Task: estimate the r2SCAN meta-GGA result for the (110) facet of Mg4La5Al in P4/mmm, no. 123 (8.2 Å thick film).
Answer: specific surface energy 0.82 J m-2

Q: What does HSE06 hybrid DFT give for a niobium atom occupying a scandium lattice site (Nb_Sc) in Sc4Rh7Ge6 in Im-3m, no. 229 (1 in every 8 substituted)?
A: The substitution energy is 1.94 eV.

Q: What does r2SCAN-L give for a potassium atom occupying a calcium lattice site (K_Ca) in Ba2CaTaO6 in C2/m, no. 12 (1 in every 4 substituted)?
A: The density of states within about 0.4 eV of the Fermi energy is 0.982 states/eV per atom.

Q: What does DFT (PBEsol) give for the (10-10) facet of LaScPt2Ge2 in P-3m1, no. 164 (3.8 Å thick film)?
A: The WF is 4.54 eV.

Q: What does DFT (PBEsol) give for the (110) facet of Co2NiCu2 in I4mm, no. 107 (6.9 Å thick film)?
A: The average nearest-neighbour interatomic distance is 2.380 angstrom, the distance between the top and bottom atomic planes of the slab is 5.244 angstrom and the shortest interatomic distance is 2.303 angstrom.

Q: What does r2SCAN meta-GGA give for ordered VZn1.5Hg0.5Ga in Fmmm, no. 69?
A: The density is 8.991 g/cm3, the average nearest-neighbour interatomic distance is 2.708 angstrom, the lattice parameter a is 7.626 angstrom, the lattice parameter b is 7.694 angstrom, the lattice parameter c is 8.034 angstrom and the average distance from Zn to its 12 nearest neighbors is 2.753 angstrom.

Task: estimate the HSE06 hybrid DFT result for Sc4CdGa11 in Ama2 (far pair).
Answer: density of states within about 0.4 eV of the Fermi energy 0.283 states/eV per atom

Task: estimate the DFT (PBEsol) result for H substituting for O (site 2 of 2) in YBiV2O8 in I-4m2 (12.5% H).
Answer: M_tot per cell 1 μ_B